Simulation summary

Formula, Space group, System, Method, Remark, Result
Cd2OS, P3m1, at 1 GPa, r2SCAN meta-GGA, without LO-TO splitting, highest zone-center phonon 426 cm-1
IrLaPoO₆, "P312, trigonal", -, PET-MAD-S 1.6 (machine-learned potential), -, elastic constant C44 45.72 GPa; Poisson's ratio (Hill average) 0.348; longitudinal speed of sound in a polycrystal 4.617 km/s; transverse speed of sound in a polycrystal 2.229 km/s; elastic Debye temperature 303.7 K
Zn3WN4, I-42m, -, PET-OMat-S (machine-learned potential), -, volume 12.6 Å³/atom
GaInCs₂Se₄, "C2, monoclinic", -, RS-DDH, -, calculated band gap 3.88 eV
TiNbMoCo, F-43m, -, DFT (PBEsol), without LO-TO splitting, highest zone-center phonon 254 cm-1
CdMg₃O₄, "Pmmm, orthorhombic", -0.75% uniaxial strain along [100], DFT-LDA, -, mean electronic relative permittivity 3.864; long-wavelength refractive index (mean over directions) 1.966
GaAlCuS₃Br, "Cm, monoclinic", -, r²SCAN+D3(BJ), -, mean electronic relative permittivity 5.378; long-wavelength refractive index (mean over directions) 2.319
Ni₆ScP₄, "P6̄m2, hexagonal", -, TPSS, -, density of states within about 0.4 eV of the Fermi level 0.525 states/eV per atom
SrTiSi2O7, Cmcm, -, DFT (PBEsol), -, static dielectric constant 10.8
NbNiGe, P-62m, -, optB86b-vdW, -, volume 14.4 Å³/atom
Ni₃CaSr₂Si₆, "C2/m, monoclinic", -, TM, -, formation energy -0.60 eV/atom
ZnMg₃O₄, "Pm3̄m, cubic", at 20 GPa, PET-OMat-S+D3(BJ) (machine-learned potential), -, mean lattice thermal conductivity at 300 K 49.14 W/(m K); mean lattice thermal conductivity at 300 K with a single isotope of each element 53.36 W/(m K)
RuCu2Ag, P3m1, -, DFT (PBEsol), -, formation energy 0.29 eV/atom
Al₂Ti₃Zr₃Si, "P6̄2m, hexagonal", -, r2SCAN meta-GGA, -, density of states within about 0.2 eV of the Fermi level 1.023 states/eV per atom
CuAgSc₂, "Cmcm, orthorhombic", -, r2SCAN meta-GGA, -, volume 18.5 Å³/atom
B2 MnNi, -, -, HISS, -, magnetic moment 2.50 μB/atom